| Formula | Space group | System | Functional | Remark | ΔE_f [eV/atom] |
|---|---|---|---|---|---|
| Sr2Y2O5 | No. 123 | - | vdW-DF2 | doubtful: it includes the strain energy of another functional's geometry | -3.46 |
| La2Pt3ZnSn4 | No. 115 | - | LAK | doubtful: it includes the strain energy of another functional's geometry | -0.82 |
| PbHgZn2Se4 | No. 156 | - | HSE | - | -0.56 |
| Hf6WSi | No. 200 | - | HSE | - | 0.06 |
| Pt5Ag3 | No. 38 | - | optPBE-vdW | doubtful: it includes the strain energy of another functional's geometry | -0.01 |
| Co4Ga | I4/m | - | r²SCAN | doubtful | -0.06 |
| Hf2V2SiGe | No. 65 | - | MACE-MPA-0 (machine-learned potential) | - | -0.65 |
| NbSn3Se7Te | No. 156 | - | r2SCAN+D3(BJ) | - | -0.30 |
| FePt3Pd8 | No. 10 | - | PET-OMat-S (machine-learned potential) | - | -0.08 |
| Li2HgSnS2Te2 | No. 5 | - | LAK | doubtful: it includes the strain energy of another functional's geometry | -0.67 |
| PdPt5Ge3 | Amm2 | - | r²SCAN | - | -0.41 |
| DyCuPb | No. 93 | - | PET-OMat-S (machine-learned potential) | - | -0.05 |
| Pd2AuSn | No. 123 | - | GGA-PBEsol | - | -0.39 |
| HfMnIr2Co2Al2 | P-4m2 | - | GGA-PBEsol | - | -0.64 |
| Ni3AuSn2Sb | No. 8 | - | TM | doubtful: it includes the strain energy of another functional's geometry | -0.24 |
| V4CuTe8 | No. 216 | - | mBEEF | doubtful: it includes the strain energy of another functional's geometry | -0.44 |
| La2Rh4PdAs3 | No. 115 | - | MACE-MPA-0 (machine-learned potential) | - | -0.88 |
| NiPt2PdSi4 | No. 6 | - | LAK | doubtful: it includes the strain energy of another functional's geometry | -0.46 |
| Pt2NiAg3 | C2/m | - | r2SCAN+rVV10 | - | 0.04 |
| AlInSi2Te6 | No. 149 | - | r2SCAN+D3(BJ) | - | -0.31 |
| Nb6GeSb | Pm-3 | - | HSE | doubtful: it includes the strain energy of another functional's geometry | -0.40 |
| WPd5Te | No. 123 | - | TM | doubtful: it includes the strain energy of another functional's geometry | -0.03 |
| Pb2VMo2Se10 | No. 164 | - | rVV10 | - | -0.20 |
| YSc2BN4 | No. 47 | - | PET-OMat-S (machine-learned potential) | - | -0.91 |
| Ir3RhPt2 | No. 156 | - | GGA-PBEsol | - | 0.08 |
| C12H16Cl2AuN4O8 | No. 2 | - | SCAN+rVV10 | - | -0.14 |
| Rh3Pt2 | No. 166 | - | SevenNet-l3i5 (machine-learned potential) | - | 0.01 |
| Hf4RuRh | No. 123 | - | PET-OMat-S (machine-learned potential) | - | -0.55 |
| C2N2Te3 | No. 62 | - | r2SCAN+D4 | doubtful: it includes the strain energy of another functional's geometry | 0.48 |
| Ta4RuFe3 | No. 123 | - | PET-OMat-S (machine-learned potential) | - | -0.20 |
| GeTe3 | No. 11 | - | SCAN | doubtful: it includes the strain energy of another functional's geometry | 0.05 |
| SiSbTe3 | No. 8 | Cm atomic arrangement with 63% mixed pairs | r2SCAN+rVV10 | - | 0.00 |